Calculated properties

Within HSE06, a near-interfacial O vacancy in the Al2O3/In0.5Ga0.5As(001) heterostructure (As-terminated substrate) (5.2 Å into the amorphous Al2O3 from interface 1, the upper (001) face of In0.5Ga0.5As terminated in arsenic, at a site bonded to 3 aluminum atoms) (remark: one site in one model; one charge is only metastable; the glass itself may hold the carrier; this method missed its lab check) is found to have a Fermi level position above the In0.5Ga0.5As VBM where the stable charge state changes between +1 and 0 of 0.82 eV, a CTL (+1/0) depth below the In0.5Ga0.5As CBM of -0.30 eV and a conduction band minimum of amorphous Al2O3 minus the (+1/0) charge transition level of 0.76 eV.
an In vacancy near the interface of pseudomorphic In0.5Ga0.5As on InP(001) (8.1 Å into the In0.5Ga0.5As from interface 1, at a site bonded to 4 As) was studied in TASK (remark: one site in one model; the defect moves or rebonds away from this site; not converged with the cell's size; the same calculation in HSE06 missed its lab check), where its Fermi level position above the In0.5Ga0.5As VBM where the stable charge state changes between +1 and -2 equals 0.29 eV.